DFT results

* Cd5Be3Se4Te4 [R3m]: HSEsol calculated Eg^dir 0.951 eV
* BSi₂As [I4̄2d, tetragonal], (001) in-plane biaxial strain of +1.5%, no out-of-plane cell relaxation: r2SCAN lowest zone-centre optic mode frequency (negative when imaginary) 159.0 cm⁻¹